CuFeO(PO4) (C2/c), transition: Néel
functional: r²SCAN linear response
linear-response MFA antiferromagnetic transition temperature T_N: 403 K
Curie-Weiss temperature from linear response: -312 K
energy width of the spin-wave dispersion from a linear-response (LR) calculation: 154 meV
spin-wave velocity vsw from linear-response theory: 26.6 km s⁻¹

Li2WTcO6 (R3), transition: Néel
functional: r²SCAN linear response, mean field
linear-response MFA antiferromagnetic transition temperature T_N: 134 K

Mg3CoO4 (Pm-3m), transition: Néel
functional: r²SCAN linear response, mean field
linear-response MFA antiferromagnetic transition temperature T_N: 556 K

MnFe2TcO6 (Pc), transition: Néel
functional: r²SCAN linear response, mean field
linear-response MFA antiferromagnetic transition temperature T_N: 932 K

NaLiCrAs (P4/nmm)
functional: r²SCAN linear response, mean field
linear-response MFA antiferromagnetic transition temperature T_N: 1277 K

KFe2N2 (I4/mmm), transition: Néel
functional: r²SCAN linear response, mean field
linear-response MFA antiferromagnetic transition temperature T_N: 1698 K

MnO (F-43m), transition: Néel
functional: r²SCAN linear response, mean field
linear-response MFA antiferromagnetic transition temperature T_N: 470 K

KCu(CO3)F (Pmc21)
functional: r²SCAN linear response, mean field
linear-response MFA antiferromagnetic transition temperature T_N: 224 K

Ir2MnAl (R-3m), transition: Néel
functional: r²SCAN linear response
linear-response MFA antiferromagnetic transition temperature T_N: 535 K

BaMn2N2 (I4/mmm), transition: Néel
functional: PBE+U linear response, mean field
linear-response MFA antiferromagnetic transition temperature T_N: 2024 K

Tl4Cu2Fe4O9 (P-1), transition: Néel
functional: r²SCAN linear response, mean field
linear-response MFA antiferromagnetic transition temperature T_N: 1444 K

BaNi2F6 (Fm-3m), transition: Néel
functional: r²SCAN linear response
linear-response MFA antiferromagnetic transition temperature T_N: 413 K
Curie-Weiss temperature from linear response: -421 K
energy width of the spin-wave dispersion from a linear-response (LR) calculation: 114 meV
spin-wave velocity vsw from linear-response theory: 39.9 km s⁻¹

Cs3Co2Fe3O10 (I-42d)
functional: r²SCAN linear response, mean field
linear-response MFA antiferromagnetic transition temperature T_N: 2256 K

SrCu2O3 (I4_1/amd)
functional: r²SCAN linear response, mean field
linear-response MFA antiferromagnetic transition temperature T_N: 541 K

KPdF3 (Pm-3m), transition: Néel
functional: r²SCAN linear response, mean field
linear-response MFA antiferromagnetic transition temperature T_N: 1102 K

Sr3Fe2O4Cl2 (I4/mmm)
functional: r²SCAN linear response, mean field
linear-response MFA antiferromagnetic transition temperature T_N: 691 K